DFT results

Task: estimate the PBEsol result for ZnGePAs (R3m) (remark: metallic, and in good metals electrons carry most of the heat; the lattice part leaves out scattering by electrons, so may be too high).
Answer: lowest optical phonon at the zone centre (negative if imaginary) 64.39 cm⁻¹, mean lattice thermal conductivity at 300 K 20.37 W/(m K), lattice thermal conductivity across the c axis at 300 K 24.25 W/(m K), lattice thermal conductivity along the c axis at 300 K 12.61 W/(m K) and mean lattice thermal conductivity at 300 K with a single isotope of each element 21.61 W/(m K)

Q: What does PBEsol give for GaAl3P3Sb (Cm) (under uniaxial strain of -3% in the [010] direction, other dimensions fixed)?
A: The lowest optical phonon at the zone centre (negative if imaginary) is 46.60 cm⁻¹.

Task: estimate the MACE-MPA-0 (machine-learned potential) result for Ir2CoNi intermetallic (C2/m) (-0.75% [100] uniaxial strain).
Answer: volume 12.9 Å³/atom

Q: What does r2SCAN give for Sr2Ru4Si3Ge (Amm2) (at 2.5 GPa)?
A: The density of states within about 0.2 eV of the Fermi level is 0.357 states/eV per atom.